Calculated properties

CsIF6 (R-3m) by GGA-PBEsol -> lowest optical phonon at the zone centre (negative if imaginary) -44.69 cm⁻¹, reflectance at 589 nm 7.975 %, refractive index at 589 nm 1.787, extinction coefficient at 589 nm 0.000
orthorhombic Al2Sr2Se5 (Ima2) by PET-OMAD-S (machine-learned potential) -> lowest optical phonon at the zone centre (negative if imaginary) 49.13 cm⁻¹
SrCaNI (R3m) by PET-OMat-S (machine-learned potential) -> lowest optical phonon at the zone centre (negative if imaginary) 65.31 cm⁻¹
Ru3Ir2NiAl2 (P4/mmm) by PET-OMat-S (machine-learned potential) -> lowest optical phonon at the zone centre (negative if imaginary) 78.33 cm⁻¹
tetragonal AlGa2As3 (I-4m2), biaxially strained by -2.4% in the (001) plane by GFN1-xTB (tight binding) -> lowest optical phonon at the zone centre (negative if imaginary) 54.43 cm⁻¹
trigonal Zn5Cd3S6Te2 (P3m1) by SevenNet-0+D3(BJ) (machine-learned potential) -> lowest optical phonon at the zone centre (negative if imaginary) 13.97 cm⁻¹
hcp elemental ruthenium, biaxially strained by +1.6% in the (0001) plane by CHGNet 0.3.0 (machine-learned potential) -> lowest optical phonon at the zone centre (negative if imaginary) 97.49 cm⁻¹
tetragonal La2Mg2Sb2N (I4/mmm) by MACE-MPA-0 (machine-learned potential) -> lowest optical phonon at the zone centre (negative if imaginary) 72.23 cm⁻¹
Ba2NbIrO6 (Fm-3m) by LDA -> lowest optical phonon at the zone centre (negative if imaginary) 122.8 cm⁻¹
ZrPo (P63/mmc) by r²SCAN -> lowest optical phonon at the zone centre (negative if imaginary) 92.34 cm⁻¹
orthorhombic NbCa3N3 (Cmcm) by PET-OMat-S (machine-learned potential) -> lowest optical phonon at the zone centre (negative if imaginary) 41.48 cm⁻¹
tetragonal In4Mn2Sc (I4/mmm) by MACE-MPA-0 (machine-learned potential) -> lowest optical phonon at the zone centre (negative if imaginary) 50.91 cm⁻¹